DFT results

crystal, system, method, remark, ΔG° at 25 °C [kJ/mol]
"aqueous conversion of [In(H2NSO3)(H2O)5]²⁺ (octahedral, singlet, ligand bound by 1 amide N) to [In(H2NSO3)(H2O)6]²⁺ (pentagonal bipyramidal, singlet, ligand bound by 1 amide N)", "balanced by liquid water; ligand, in any protonation state: sulfamate", ωB97M-V/SMD//B3LYP-D4 with 12 explicit outer waters and a learned potential's vibrations, not checked against measurements; unsure by about 10 kJ/mol, 8.0
"the aqueous conversion of [Ce(C3H3O4)(OH)(H2O)6]²⁺ (square antiprismatic, singlet, ligand bound by 1 carboxyl O, protonated at carboxyl O) to [Ce(C3H2O4)(H2O)7]²⁺ (tricapped trigonal prismatic, singlet, ligand bound by 2 carboxyl O)", "balanced by liquid water; ligand, in any protonation state: malonate", LC-ωPBE-D3(BJ)/SMD//B3LYP-D4 with no outer waters, not checked against measurements, 23.7
"aqueous conversion of [VO(H2O2)(O2)2]⁻ (roughly pentagonal pyramidal, singlet, ligand bound by 4 O and 1 OH, protonated at O and coordinated O) to [VO(HO2)2(O2)]⁻ (square pyramidal, singlet, ligand bound by 4 O, protonated at O ×2)", "balanced by liquid water; ligand, in any protonation state: peroxide", PBE0-D3(BJ)/SMD//B3LYP-D4 with no outer waters, not checked against measurements, -3.2
"the aqueous conversion of [Mn(HO2)2(H2O)4] (octahedral, sextet, ligand bound by 2 O, protonated at O ×2) to [Mn(HO2)(H2O2)(OH)(H2O)2] (trigonal bipyramidal, sextet, ligand bound by 1 O and 1 OH, protonated at O ×2 and coordinated O)", "balanced by liquid water; ligand, in any protonation state: peroxide", LC-ωPBE-D3(BJ)/SMD//B3LYP-D4 with no outer waters, not checked against measurements, -3.5
"aqueous conversion of [Ru(HO2)(OH)4(H2O)]⁻ (octahedral, triplet, ligand bound by 1 O, protonated at O) to [Ru(HO2)(OH)4]⁻ (trigonal bipyramidal, singlet, ligand bound by 1 O, protonated at O)", "balanced by liquid water; ligand, in any protonation state: peroxide", r2SCAN-D4/SMD//B3LYP-D4 with no outer waters, not checked against measurements, 16.5
"aqueous conversion of [Pb(NO3)(H2O)4]⁺ (roughly square pyramidal, singlet, ligand bound by 1 O) to [Pb(NO3)(H2O)4]⁺ (pentagonal pyramidal, singlet, ligand bound by 2 O)", "ligand, in any protonation state: nitrate", LC-ωPBE-D3(BJ)/SMD//B3LYP-D4 with no outer waters, not checked against measurements, -11.4
"aqueous conversion of [InCl5(H2O)]²⁻ (octahedral, singlet) to [InCl5]²⁻ (trigonal bipyramidal, singlet)", stoichiometry completed with H₂O(l), LC-ωPBE-D3(BJ)/SMD//B3LYP-D4 with no outer waters, not checked against measurements, -11.4
"aqueous conversion of [Cr(C2H8N2)(H2O)4]³⁺ (octahedral, quartet, ligand bound by 2 amine N) to [Cr(C2H9N2)(OH)(H2O)4]³⁺ (octahedral, quartet, ligand bound by 1 amine N, protonated at amine N)", "balanced by liquid water; ligand, in any protonation state: ethylenediamine", LC-ωPBE-D3(BJ)/SMD//B3LYP-D4 with no outer waters, not checked against measurements, 9.1
"aqueous conversion of [Sn(OH)(H2O)3]⁺ (distorted seesaw, singlet) to [Sn(OH)(H2O)4]⁺ (square pyramidal, singlet)", stoichiometry completed with H₂O(l), PBE0-D3(BJ)/SMD//B3LYP-D4 with no outer waters, not checked against measurements, 10.7
conversion of singlet octahedral [ZrCl2(OH)3(H2O)]⁻ to singlet trigonal bipyramidal [ZrCl2(OH)3]⁻ in aqueous solution, stoichiometry completed with H₂O(l), r2SCAN-D4/SMD//B3LYP-D4 with no outer waters, not checked against measurements, 14.7
"the aqueous conversion of [Ni(C3H2O4)2(H2O)2]²⁻ (octahedral, triplet, ligand bound by 4 carboxyl O) to [Ni(C3H2O4)2(H2O)3]²⁻ (octahedral, triplet, ligand bound by 3 carboxyl O)", "balanced by liquid water; ligand, in any protonation state: malonate", PBE0-D3(BJ)/SMD//B3LYP-D4 with no outer waters, not checked against measurements, 21.9
"aqueous conversion of [Fe(C2H8N2)(H2O)4]²⁺ (octahedral, quintet, ligand bound by 2 amine N) to [Fe(C2H8N2)(H2O)3]²⁺ (trigonal bipyramidal, quintet, ligand bound by 2 amine N)", "balanced by liquid water; ligand, in any protonation state: ethylenediamine", LC-ωPBE-D3(BJ)/SMD//B3LYP-D4 with no outer waters, not checked against measurements, 11.1
"aqueous conversion of [Zr(C2H3O2)2(OH)2(H2O)] (distorted pentagonal bipyramidal, singlet, ligand bound by 4 carboxyl O) to [Zr(C2H3O2)2(OH)2(H2O)3] (pentagonal bipyramidal, singlet, ligand bound by 2 carboxyl O)", "balanced by liquid water; ligand, in any protonation state: acetate", r2SCAN-D4/SMD//B3LYP-D4 with no outer waters, not checked against measurements, 19.2
"the aqueous conversion of [Zn(C6H5O7)(OH)(H2O)]²⁻ (distorted trigonal bipyramidal, singlet, ligand bound by 1 alcohol OH and 2 carboxyl O, protonated at coordinated alcohol O) to [Zn(C6H5O7)(OH)(H2O)2]²⁻ (square pyramidal, singlet, ligand bound by 1 alcohol OH and 1 carboxyl O, protonated at coordinated alcohol O)", "balanced by liquid water; ligand, in any protonation state: citrate", LC-ωPBE-D3(BJ)/SMD//B3LYP-D4 with no outer waters, not checked against measurements, 33.7
"the aqueous conversion of [Cd(C6H5N3)(H2O)5]²⁺ (octahedral, singlet, ligand bound by 1 ring N, protonated at ring N) to [Cd(C6H5N3)(H2O)4]²⁺ (trigonal bipyramidal, singlet, ligand bound by 1 ring N, protonated at ring N)", "balanced by liquid water; ligand, in any protonation state: benzotriazole", ωB97M-V/SMD//B3LYP-D4 with no outer waters, not checked against measurements, 11.1
"aqueous conversion of [Hf(C6H5O7)(OH)(H2O)3] (distorted capped trigonal prismatic, singlet, ligand bound by 1 alcohol O and 2 carboxyl O, protonated at carboxyl O) to [Hf(C6H6O7)(OH)2(H2O)2] (pentagonal bipyramidal, singlet, ligand bound by 1 alcohol OH and 2 carboxyl O, protonated at carboxyl O and coordinated alcohol O)", "balanced by liquid water; ligand, in any protonation state: citrate", r2SCAN-D4/SMD//B3LYP-D4 with no outer waters, not checked against measurements, 11.8
"the aqueous conversion of [Sb(SO4)(OH)(H2O)2] (seesaw, singlet, ligand bound by 1 sulfuryl O) to [Sb(SO4)(OH)(H2O)] (seesaw, singlet, ligand bound by 2 sulfuryl O)", "balanced by liquid water; ligand, in any protonation state: sulfate", LC-ωPBE-D3(BJ)/SMD//B3LYP-D4 with no outer waters, not checked against measurements, -4.7
"the aqueous conversion of [Zr(C5H7O2)(OH)(H2O)4]²⁺ (pentagonal bipyramidal, singlet, ligand bound by 2 carbonyl O) to [Zr(C5H7O2)(OH)(H2O)5]²⁺ (dodecahedral, singlet, ligand bound by 2 carbonyl O)", "balanced by liquid water; ligand, in any protonation state: acetylacetonate", r2SCAN-D4/SMD//B3LYP-D4 with no outer waters, not checked against measurements, 7.9
"the aqueous conversion of [VO(O2)(OH)(H2O)3] (distorted pentagonal bipyramidal, singlet, ligand bound by 2 O) to [VO(HO2)(OH)2] (tetrahedral, singlet, ligand bound by 1 O, protonated at O)", "balanced by liquid water; ligand, in any protonation state: peroxide", PBE0-D3(BJ)/SMD//B3LYP-D4 with no outer waters, not checked against measurements, -36.5
"aqueous conversion of [TiO(OH)3]⁻ (tetrahedral, singlet) to [Ti(OH)5]⁻ (trigonal bipyramidal, singlet)", stoichiometry completed with H₂O(l), LC-ωPBE-D3(BJ)/SMD//B3LYP-D4 with no outer waters, not checked against measurements, 31.3
"aqueous conversion of [Ni(C3H5NO2S)(H2O)3] (octahedral, triplet, ligand bound by 1 amine N, 1 carboxyl O and 1 thiol S) to [Ni(C3H5NO2S)(H2O)2] (square pyramidal, triplet, ligand bound by 1 amine N, 1 carboxyl O and 1 thiol S)", "balanced by liquid water; ligand, in any protonation state: L-cysteinate", ωB97M-V/SMD//B3LYP-D4 with no outer waters, not checked against measurements, 20.1
"the aqueous conversion of [NbO(O2)(OH)3(H2O)]²⁻ (distorted pentagonal bipyramidal, singlet, ligand bound by 2 O) to [NbO(O2)(OH)3]²⁻ (pentagonal pyramidal, singlet, ligand bound by 2 O)", "balanced by liquid water; ligand, in any protonation state: peroxide", ωB97M-V/SMD//B3LYP-D4 with no outer waters, not checked against measurements, -3.5
"aqueous conversion of [Ge(C2H3O2)(OH)3(H2O)] (trigonal bipyramidal, singlet, ligand bound by 1 carboxyl O) to [Ge(C2H3O2)(OH)3] (tetrahedral, singlet, ligand bound by 1 carboxyl O)", "balanced by liquid water; ligand, in any protonation state: acetate", ωB97M-V/SMD//B3LYP-D4 with 12 explicit outer waters and a learned potential's vibrations, not checked against measurements; unsure by about 10 kJ/mol, 4.0
"aqueous conversion of [Ta(C3H7NO2)(OH)5] (octahedral, singlet, ligand bound by 1 carboxyl O, protonated at amine N) to [Ta(C3H6NO2)(OH)4] (octahedral, singlet, ligand bound by 1 amine N and 1 carboxyl O)", "balanced by liquid water; ligand, in any protonation state: β-alaninate", ωB97M-V/SMD//B3LYP-D4 with 12 explicit outer waters and a learned potential's vibrations, not checked against measurements; unsure by about 10 kJ/mol, 22.0
"aqueous conversion of [MoCl3(OH)2(H2O)]⁻ (octahedral, triplet) to [MoOCl3(H2O)]⁻ (square pyramidal, singlet)", stoichiometry completed with H₂O(l), ωB97M-V/SMD//B3LYP-D4 with no outer waters, not checked against measurements, 8.2
"aqueous conversion of [Ni(HO2)3(H2O)3]⁻ (octahedral, triplet, ligand bound by 3 O, protonated at O ×3) to [Ni(HO2)2(H2O2)(OH)(H2O)2]⁻ (octahedral, triplet, ligand bound by 2 O and 1 OH, protonated at O ×3 and coordinated O)", "balanced by liquid water; ligand, in any protonation state: peroxide", r2SCAN-D4/SMD//B3LYP-D4 with no outer waters, not checked against measurements, 4.0
"aqueous conversion of [Zn(C3H4N2)2(H2O)4]²⁺ (octahedral, singlet, ligand bound by 2 ring N, protonated at ring N ×2) to [Zn(C3H4N2)2(H2O)3]²⁺ (trigonal bipyramidal, singlet, ligand bound by 2 ring N, protonated at ring N ×2)", "balanced by liquid water; ligand, in any protonation state: imidazole", ωB97M-V/SMD//B3LYP-D4 with no outer waters, not checked against measurements, -3.4
"aqueous conversion of [Ni(HO2)3(H2O)3]⁻ (octahedral, triplet, ligand bound by 3 O, protonated at O ×3) to [Ni(HO2)3(H2O)2]⁻ (square pyramidal, triplet, ligand bound by 3 O, protonated at O ×3)", "balanced by liquid water; ligand, in any protonation state: peroxide", PBE0-D3(BJ)/SMD//B3LYP-D4 with no outer waters, not checked against measurements, 11.0
"aqueous conversion of [InCl3(OH)(H2O)2]⁻ (distorted octahedral, singlet) to [InCl3(OH)]⁻ (tetrahedral, singlet)", stoichiometry completed with H₂O(l), ωB97M-V/SMD//B3LYP-D4 with no outer waters, not checked against measurements, -15.2
"the aqueous conversion of [Co(C4H4NO2)(H2O)5]⁺ (octahedral, quartet, ligand bound by 1 amide N) to [Co(C4H4NO2)(H2O)4]⁺ (trigonal bipyramidal, quartet, ligand bound by 1 amide N)", "balanced by liquid water; ligand, in any protonation state: succinimidate", LC-ωPBE-D3(BJ)/SMD//B3LYP-D4 with no outer waters, not checked against measurements, 13.4
"aqueous conversion of [Cu(C7H4O3)(H2O)4] (octahedral, doublet, ligand bound by 1 carboxyl O and 1 phenolic O) to [Cu(C7H4O3)(H2O)3] (square pyramidal, doublet, ligand bound by 1 carboxyl O and 1 phenolic O)", "balanced by liquid water; ligand, in any protonation state: salicylate", PBE0-D3(BJ)/SMD//B3LYP-D4 with no outer waters, not checked against measurements, -7.8
"aqueous conversion of [Cu(HSO4)(H2O)5]⁺ (octahedral, doublet, ligand bound by 1 sulfuryl O, protonated at sulfuryl O) to [Cu(HSO4)(H2O)4]⁺ (square pyramidal, doublet, ligand bound by 1 sulfuryl O, protonated at sulfuryl O)", "balanced by liquid water; ligand, in any protonation state: sulfate", ωB97M-V/SMD//B3LYP-D4 with no outer waters, not checked against measurements, 10.6